{"compound": "monoclinic ZrO2(-111) hydroxylated to 4.5 bridged OH groups/nm²", "system": "surface Zr atom (bonded to 6 O, and to Cl of the adsorbate; 1.5 Å below the adsorbate-free surface's top heavy atom) beside reacted SiMe3Cl (split into C3H9Si (on O) and Cl (on Zr)), coverage 0.75 per nm²", "method": "r²SCAN ΔSCF on r²SCAN+rVV10 geometries", "remark": "its lab check passed, but had no case like this; its calibration, in a metal, may not carry over; other products may be lower; less sure for a transition metal in a compound", "Zr 3d5/2 binding energy (referenced to the vacuum level of the adsorbate-free surface, calibrated to one measured line) [eV]": 185.84}
{"compound": "amorphous In-Ga-Zn oxide (In:Ga:Zn = 1:1:4)", "system": "O atom (bonded to 1 In, 1 Ga and 1 Zn; 3.83 Å from the defect) at interstitial H (charge +1; as a hydroxyl; nearest metals Ga at 2.4 Å, Zn at 2.6 Å, In at 2.6 Å, Ga at 3.1 Å and Ga at 3.5 Å)", "method": "r2SCAN meta-GGA", "remark": "not checked against measurements; a learned potential made the glass; without the cell's charged background, about 0.2 eV higher per unit of positive charge; with the core hole its sign may differ", "O 1s XPS binding energy shift (initial-state approximation) referenced to the mean of all O sites in the defect-free film [eV]": -0.09, "O 1s BE shift (initial state only, same atom, defective minus pristine) [eV]": 0.08}
{"compound": "In-Ga-Zn oxide (amorphous, 2:3:1 metal atomic ratio)", "system": "Ga atom (bonded to 5 O; 3.81 Å from the defect) at an O vacancy (charge 0; the missing O was bonded to 2 In and 1 Ga; nearest metals In at 2.2 Å, In at 2.3 Å, Ga at 2.9 Å, In at 3.0 Å and Zn at 3.4 Å)", "method": "LAK on r²SCAN geometries", "remark": "such values missed their lab check; a learned potential made the glass; it may ionize in a larger cell", "nuclear quadrupole coupling constant C_Q of ⁷¹Ga [MHz]": 13.6}
{"compound": "diamond cubic Si", "system": "Au_Si–F_i, net spin 0 μB at charge +2 and 1 μB at charge +1", "method": "HISS", "remark": "it has rearranged away from the named sites", "mass-weighted displacement ΔQ between charge states +2 and +1 [amu^½ Å]": 2.64, "maximum ionic displacement between the +2 and +1 charge states [Å]": 0.16}
{"compound": "gaseous RuH(PF3)3", "system": "name: hydridotris(trifluorophosphine)ruthenium", "method": "ωB97X-D3(BJ)", "zero-point energy [eV]": 1.096}
{"compound": "pre-reaction complex of the gas-phase protolysis MoCl4 + (CH3)2NNH2 → Mo(CH3N(CH3)NH)Cl3 + HCl", "system": "triplet", "method": "ωB97X-D3(BJ)", "relative entropy at 298 K and 1 bar (vs. separated reactants) [J/(mol K)]": -185.3, "net Hirshfeld charge on the first reactant moiety [e]": -0.18, "net spin population (α − β) on the first reactant moiety": 1.96}
{"compound": "OH-terminated amorphous HfO2 (6.7 OH nm⁻²)", "system": "HfCl4 adsorbed on a full inhibitor layer of CF3COOH (bound by CF3COOH + OH* → C2O2F3* + H2O; 4.2 per nm²), less one molecule per cell,, 1.19 nm² cell", "method": "rev-vdW-DF2//r²SCAN+rVV10", "remark": "not checked against measurements; one patch of a glass that a learned potential made", "E_ads of the molecule (negative = bound) [eV]": -0.53}
{"compound": "non-crystalline InGaZnO4", "system": "O atom (neighbours Zn at 1.97 Å (which has 4 O), Zn at 2.04 Å (3 O), Zn at 2.07 Å (4 O), In at 2.13 Å (5 O); 2.78 Å from the defect) at an O vacancy (charge 0; the missing O was bonded to 1 Ga and 2 Zn; nearest metals Zn at 1.6 Å, Ga at 1.7 Å, Zn at 1.8 Å, Zn at 2.7 Å and Zn at 3.3 Å)", "method": "LAK with a full core hole on r²SCAN geometries", "remark": "such values missed their lab check; a learned potential made the glass", "ΔE_onset (O K-edge XAS, relative to the same atom without the defect) [eV]": 0.07, "change in oxygen K-edge X-ray absorption centroid energy from that of the same atom without the defect [eV]": -0.06}